C5OsSe5 in C2/c, monoclinic | HSE06 (remark: doubtful: it includes the strain energy of another functional's geometry) | ΔH_f 1.04 eV/atom